Simulation summary

r²SCAN+U shifted to the HSE06 gap gives CsF$_6$NiRh (space group P312) a lowest photon energy with direct absorption coefficient α$_{dir}$ ≥ 1 μm⁻¹ of 4.66 eV, a theoretical absorption edge offset above E$_g$ of 0.05 eV, a lowest photon energy with direct absorption coefficient α$_{dir}$ ≥ 10 μm⁻¹ of 6.39 eV, an α at 589 nm (direct transitions only) of 0.00 per μm and an ideal solar cell efficiency η (thickness L = 0.5 μm, direct absorption) of 0.0 %.
r²SCAN+rVV10 shifted to the HSE06 gap predicts that F$_2$H$_4$NO$_2$P (space group Pnma) has a lowest photon energy with direct absorption coefficient α$_{dir}$ ≥ 1 μm⁻¹ of 7.82 eV, a theoretical absorption edge offset above E$_g$ of 0.41 eV, a lowest photon energy with direct absorption coefficient α$_{dir}$ ≥ 10 μm⁻¹ of 9.29 eV, an α at 589 nm (direct transitions only) of 0.00 per μm and an ideal solar cell efficiency η (thickness L = 0.5 μm, direct absorption) of 0.0 %.
r²SCAN+rVV10 shifted to the HSE06 gap gives C$_{18}$H$_{18}$O$_2$S$_2$ (space group P2$_1$/c) a lowest photon energy with direct absorption coefficient α$_{dir}$ ≥ 1 μm⁻¹ of 4.16 eV, a theoretical absorption edge offset above E$_g$ of 0.19 eV, a lowest photon energy with direct absorption coefficient α$_{dir}$ ≥ 10 μm⁻¹ of 4.16 eV, an α at 589 nm (direct transitions only) of 0.00 per μm and an ideal solar cell efficiency η (thickness L = 0.5 μm, direct absorption) of 0.0 %.
r²SCAN shifted to the HSE06 gap with spin–orbit coupling gives Br$_4$PbSr (space group C2/m) a lowest photon energy with direct absorption coefficient α$_{dir}$ ≥ 1 μm⁻¹ of 3.47 eV, a theoretical absorption edge offset above E$_g$ of 0.08 eV, a lowest photon energy with direct absorption coefficient α$_{dir}$ ≥ 10 μm⁻¹ of 3.88 eV, an α at 589 nm (direct transitions only) of 0.00 per μm and an ideal solar cell efficiency η (thickness L = 0.5 μm, direct absorption) of 1.3 %.
r²SCAN+rVV10 shifted to the HSE06 gap predicts that AgC$_4$NH$_3$I (space group P$\bar{1}$) has a lowest photon energy with direct absorption coefficient α$_{dir}$ ≥ 1 μm⁻¹ of 2.89 eV, a theoretical absorption edge offset above E$_g$ of 0.31 eV, a lowest photon energy with direct absorption coefficient α$_{dir}$ ≥ 10 μm⁻¹ of 3.47 eV, an α at 589 nm (direct transitions only) of 0.00 per μm and an ideal solar cell efficiency η (thickness L = 0.5 μm, direct absorption) of 4.9 %.
r²SCAN shifted to the HSE06 gap gives YSc(BO3)2 (space group R-3) a lowest photon energy with direct absorption coefficient α$_{dir}$ ≥ 1 μm⁻¹ of 6.68 eV, a theoretical absorption edge offset above E$_g$ of 0.06 eV, a lowest photon energy with direct absorption coefficient α$_{dir}$ ≥ 10 μm⁻¹ of 7.09 eV, an α at 589 nm (direct transitions only) of 0.00 per μm and an ideal solar cell efficiency η (thickness L = 0.5 μm, direct absorption) of 0.0 %.
r²SCAN+rVV10 shifted to the HSE06 gap predicts that Cs$_4$F$_2$Se (space group Cmcm) has a lowest photon energy with direct absorption coefficient α$_{dir}$ ≥ 1 μm⁻¹ of 3.25 eV, a theoretical absorption edge offset above E$_g$ of 0.30 eV, a lowest photon energy with direct absorption coefficient α$_{dir}$ ≥ 10 μm⁻¹ of 3.88 eV, an α at 589 nm (direct transitions only) of 0.00 per μm and an ideal solar cell efficiency η (thickness L = 0.5 μm, direct absorption) of 3.2 %.
r²SCAN+U shifted to the HSE06 gap gives Cs2KMn3F12 (space group C2/c) a lowest photon energy with direct absorption coefficient α$_{dir}$ ≥ 1 μm⁻¹ of 3.71 eV, a theoretical absorption edge offset above E$_g$ of 0.00 eV, a lowest photon energy with direct absorption coefficient α$_{dir}$ ≥ 10 μm⁻¹ of 3.98 eV, an α at 589 nm (direct transitions only) of 0.00 per μm and an ideal solar cell efficiency η (thickness L = 0.5 μm, direct absorption) of 0.5 %.
r²SCAN shifted to the HSE06 gap predicts that B$_9$Ba$_3$LuO$_{18}$ (space group P6$_3$/m) has a lowest photon energy with direct absorption coefficient α$_{dir}$ ≥ 1 μm⁻¹ of 7.56 eV, a theoretical absorption edge offset above E$_g$ of 0.42 eV, a lowest photon energy with direct absorption coefficient α$_{dir}$ ≥ 10 μm⁻¹ of 8.30 eV, an α at 589 nm (direct transitions only) of 0.00 per μm and an ideal solar cell efficiency η (thickness L = 0.5 μm, direct absorption) of 0.0 %.
r²SCAN shifted to the HSE06 gap predicts that Li$_2$Mo$_2$O$_{10}$U (space group P$\bar{1}$) has a lowest photon energy with direct absorption coefficient α$_{dir}$ ≥ 1 μm⁻¹ of 4.87 eV, a theoretical absorption edge offset above E$_g$ of 0.25 eV, a lowest photon energy with direct absorption coefficient α$_{dir}$ ≥ 10 μm⁻¹ of 5.14 eV, an α at 589 nm (direct transitions only) of 0.00 per μm and an ideal solar cell efficiency η (thickness L = 0.5 μm, direct absorption) of 0.0 %.
r²SCAN+rVV10 shifted to the HSE06 gap predicts that C26H34Br4Ru2 (space group P-1) has a lowest photon energy with direct absorption coefficient α$_{dir}$ ≥ 1 μm⁻¹ of 3.48 eV, a theoretical absorption edge offset above E$_g$ of 0.09 eV, a lowest photon energy with direct absorption coefficient α$_{dir}$ ≥ 10 μm⁻¹ of 3.89 eV, an α at 589 nm (direct transitions only) of 0.00 per μm and an ideal solar cell efficiency η (thickness L = 0.5 μm, direct absorption) of 1.3 %.
r²SCAN shifted to the HSE06 gap gives Ba3MoN4 (space group Pbca) a lowest photon energy with direct absorption coefficient α$_{dir}$ ≥ 1 μm⁻¹ of 2.92 eV, a theoretical absorption edge offset above E$_g$ of 0.12 eV, a lowest photon energy with direct absorption coefficient α$_{dir}$ ≥ 10 μm⁻¹ of 3.26 eV, an α at 589 nm (direct transitions only) of 0.00 per μm and an ideal solar cell efficiency η (thickness L = 0.5 μm, direct absorption) of 5.6 %.
r²SCAN+rVV10 shifted to the HSE06 gap gives CaF$_8$H$_2$Pt (space group C2/m) a lowest photon energy with direct absorption coefficient α$_{dir}$ ≥ 1 μm⁻¹ of 5.32 eV, a theoretical absorption edge offset above E$_g$ of 0.50 eV, a lowest photon energy with direct absorption coefficient α$_{dir}$ ≥ 10 μm⁻¹ of 7.38 eV, an α at 589 nm (direct transitions only) of 0.00 per μm and an ideal solar cell efficiency η (thickness L = 0.5 μm, direct absorption) of 0.0 %.
r²SCAN+rVV10 shifted to the HSE06 gap predicts that C$_{10}$H$_{12}$Cl$_2$N$_4$O$_2$Zn (space group P$\bar{1}$) has a lowest photon energy with direct absorption coefficient α$_{dir}$ ≥ 1 μm⁻¹ of 4.22 eV, a theoretical absorption edge offset above E$_g$ of 0.03 eV, a lowest photon energy with direct absorption coefficient α$_{dir}$ ≥ 10 μm⁻¹ of 4.81 eV, an α at 589 nm (direct transitions only) of 0.00 per μm and an ideal solar cell efficiency η (thickness L = 0.5 μm, direct absorption) of 0.0 %.
r²SCAN shifted to the HSE06 gap gives Na3ZnB5O10 (space group P21/c) a lowest photon energy with direct absorption coefficient α$_{dir}$ ≥ 1 μm⁻¹ of 6.52 eV, a theoretical absorption edge offset above E$_g$ of 0.26 eV, a lowest photon energy with direct absorption coefficient α$_{dir}$ ≥ 10 μm⁻¹ of 8.13 eV, an α at 589 nm (direct transitions only) of 0.00 per μm and an ideal solar cell efficiency η (thickness L = 0.5 μm, direct absorption) of 0.0 %.
r²SCAN+rVV10 shifted to the HSE06 gap predicts that AuCl$_2$Cs (space group R$\bar{3}$m) has a lowest photon energy with direct absorption coefficient α$_{dir}$ ≥ 1 μm⁻¹ of 5.54 eV, a theoretical absorption edge offset above E$_g$ of 0.57 eV, a lowest photon energy with direct absorption coefficient α$_{dir}$ ≥ 10 μm⁻¹ of 6.22 eV, an α at 589 nm (direct transitions only) of 0.00 per μm and an ideal solar cell efficiency η (thickness L = 0.5 μm, direct absorption) of 0.0 %.
r²SCAN+rVV10 shifted to the HSE06 gap predicts that CeSeBr (space group P21/c) has a lowest photon energy with direct absorption coefficient α$_{dir}$ ≥ 1 μm⁻¹ of 3.28 eV, a theoretical absorption edge offset above E$_g$ of 0.03 eV, a lowest photon energy with direct absorption coefficient α$_{dir}$ ≥ 10 μm⁻¹ of 3.33 eV, an α at 589 nm (direct transitions only) of 0.00 per μm and an ideal solar cell efficiency η (thickness L = 0.5 μm, direct absorption) of 1.8 %.
r²SCAN shifted to the HSE06 gap with spin–orbit coupling gives AuCl$_2$Tl (space group R$\bar{3}$m) a lowest photon energy with direct absorption coefficient α$_{dir}$ ≥ 1 μm⁻¹ of 3.43 eV, a theoretical absorption edge offset above E$_g$ of 0.47 eV, a lowest photon energy with direct absorption coefficient α$_{dir}$ ≥ 10 μm⁻¹ of 3.59 eV, an α at 589 nm (direct transitions only) of 0.00 per μm and an ideal solar cell efficiency η (thickness L = 0.5 μm, direct absorption) of 1.3 %.
r²SCAN+rVV10 shifted to the HSE06 gap gives Ba$_4$ClGe$_3$NaS$_{10}$ (space group P6$_3$) a lowest photon energy with direct absorption coefficient α$_{dir}$ ≥ 1 μm⁻¹ of 3.45 eV, a theoretical absorption edge offset above E$_g$ of 0.43 eV, a lowest photon energy with direct absorption coefficient α$_{dir}$ ≥ 10 μm⁻¹ of 4.27 eV, an α at 589 nm (direct transitions only) of 0.00 per μm and an ideal solar cell efficiency η (thickness L = 0.5 μm, direct absorption) of 2.2 %.
r²SCAN+U shifted to the HSE06 gap gives CsK2Mn3(P2O7)2Cl (space group P2/c) a lowest photon energy with direct absorption coefficient α$_{dir}$ ≥ 1 μm⁻¹ of 6.18 eV, a theoretical absorption edge offset above E$_g$ of 1.06 eV, a lowest photon energy with direct absorption coefficient α$_{dir}$ ≥ 10 μm⁻¹ of 7.08 eV, an α at 589 nm (direct transitions only) of 0.00 per μm and an ideal solar cell efficiency η (thickness L = 0.5 μm, direct absorption) of 0.0 %.
r²SCAN+rVV10 shifted to the HSE06 gap predicts that InLa$_2$Rb$_3$S$_6$ (space group C2/m) has a lowest photon energy with direct absorption coefficient α$_{dir}$ ≥ 1 μm⁻¹ of 3.06 eV, a theoretical absorption edge offset above E$_g$ of 0.10 eV, a lowest photon energy with direct absorption coefficient α$_{dir}$ ≥ 10 μm⁻¹ of 3.27 eV, an α at 589 nm (direct transitions only) of 0.00 per μm and an ideal solar cell efficiency η (thickness L = 0.5 μm, direct absorption) of 3.8 %.
r²SCAN shifted to the HSE06 gap predicts that Ba$_5$Nb$_2$O$_{11}$ (space group C2/c) has a lowest photon energy with direct absorption coefficient α$_{dir}$ ≥ 1 μm⁻¹ of 4.64 eV, a theoretical absorption edge offset above E$_g$ of 0.41 eV, a lowest photon energy with direct absorption coefficient α$_{dir}$ ≥ 10 μm⁻¹ of 5.72 eV, an α at 589 nm (direct transitions only) of 0.00 per μm and an ideal solar cell efficiency η (thickness L = 0.5 μm, direct absorption) of 0.0 %.
r²SCAN+U shifted to the HSE06 gap gives CCrK$_2$O$_7$P (space group P2$_1$/m) a lowest photon energy with direct absorption coefficient α$_{dir}$ ≥ 1 μm⁻¹ of 4.94 eV, a theoretical absorption edge offset above E$_g$ of 0.21 eV, a lowest photon energy with direct absorption coefficient α$_{dir}$ ≥ 10 μm⁻¹ of 5.53 eV, an α at 589 nm (direct transitions only) of 0.00 per μm and an ideal solar cell efficiency η (thickness L = 0.5 μm, direct absorption) of 0.0 %.
r²SCAN+rVV10 shifted to the HSE06 gap gives C$_{12}$H$_{18}$N$_4$Se$_2$ (space group C2/c) a lowest photon energy with direct absorption coefficient α$_{dir}$ ≥ 1 μm⁻¹ of 4.19 eV, a theoretical absorption edge offset above E$_g$ of 0.26 eV, a lowest photon energy with direct absorption coefficient α$_{dir}$ ≥ 10 μm⁻¹ of 4.23 eV, an α at 589 nm (direct transitions only) of 0.00 per μm and an ideal solar cell efficiency η (thickness L = 0.5 μm, direct absorption) of 0.0 %.